Computed values

Rb3Ce3CrSe8 (space group R-3m) by r²SCAN+rVV10 => mean Bader charge on rubidium atoms 0.80 e, mean Bader charge on cerium atoms 1.84 e, mean Bader charge on chromium atoms 1.31 e, mean Bader charge on selenium atoms -1.16 e
Ti2TaB6 (space group P6/mmm) by r²SCAN => mean Bader charge on titanium atoms 1.52 e, mean Bader charge on tantalum atoms 1.55 e, mean Bader charge on boron atoms -0.76 e
BaGdAuSe3 (space group Cmcm) by r²SCAN+rVV10 => mean Bader charge on barium atoms 1.46 e, mean Bader charge on gadolinium atoms 1.85 e, mean Bader charge on gold atoms -0.23 e, mean Bader charge on selenium atoms -1.03 e
Hg2Br3F (space group C2/m) by r²SCAN+rVV10 => mean Bader charge on mercury atoms 0.86 e, mean Bader charge on bromine atoms -0.34 e, mean Bader charge on fluorine atoms -0.69 e
rock-salt NaF (space group Fm-3m) by r²SCAN => mean Bader charge on sodium atoms 0.89 e, mean Bader charge on fluorine atoms -0.89 e
luzonite Ga3AlAs4 (space group P-43m) by r²SCAN => mean Bader charge on gallium atoms 0.77 e, mean Bader charge on aluminum atoms 2.08 e, mean Bader charge on arsenic atoms -1.10 e
Ba2Rh3PdSn4 (space group P-4m2) by r²SCAN => mean Bader charge on barium atoms 1.27 e, mean Bader charge on rhodium atoms -0.93 e, mean Bader charge on palladium atoms -0.69 e, mean Bader charge on tin atoms 0.23 e
VCrZn4 (space group F-43m) by r²SCAN => mean Bader charge on vanadium atoms 0.80 e, mean Bader charge on chromium atoms 0.49 e, mean Bader charge on zinc atoms -0.32 e